First-principles data

crystal & method & remark & calculated band gap (tail states included) [eV] \\
\hline
a-Si$_{0.36}$Ta$_{0.35}$La$_{0.29}$O$_{1.402}$N$_{0.419}$ & r2SCAN meta-GGA & a learned potential made the glass & 2.950 \\
a-(SiO$_2$)$_{0.83}$(Sc$_2$O$_3$)$_{0.117}$(La$_2$O$_3$)$_{0.053}$ & HSE06 hybrid DFT & a learned potential made the glass & 5.834 \\
amorphous Si89Mg11 oxide & HSE06 hybrid DFT & a learned potential made the glass & 5.892 \\
a-Si$_{0.59}$Ta$_{0.41}$O$_{1.604}$N$_{0.401}$ & HSE06 hybrid DFT & a learned potential made the glass & 3.589 \\
a-(SiO$_2$)$_{0.649}$(La$_2$O$_3$)$_{0.182}$(Ta$_2$O$_5$)$_{0.135}$(Al$_2$O$_3$)$_{0.034}$ & HSE06 hybrid DFT & a learned potential made the glass & 5.553 \\
amorphous Si66Al26Ta8 oxynitride with 35% N & HSE06 hybrid DFT & a learned potential made the glass & 3.929 \\
amorphous Si66La22Al12 oxynitride with 36% N & r2SCAN meta-GGA & a learned potential made the glass & 3.297 \\
a-Si$_{0.9}$Y$_{0.1}$O$_{1.725}$N$_{0.15}$ & HSE06 hybrid DFT & a learned potential made the glass & 5.010 \\
a-Mg–Si–O–N (22.1 at.% Mg, 19.6 at.% Si, 51.8 at.% O and 6.4 at.% N) & r2SCAN meta-GGA & a learned potential made the glass & 3.569 \\
a-Si$_{0.86}$La$_{0.14}$O$_{1.197}$N$_{0.489}$ & HSE06 hybrid DFT & a learned potential made the glass & 4.632 \\
amorphous Al65Si35 oxynitride with 24% N & HSE06 hybrid DFT & a learned potential made the glass & 4.326 \\
amorphous Si73Al22Ti5 oxynitride with 24% N & HSE06 hybrid DFT & a learned potential made the glass & 3.675 \\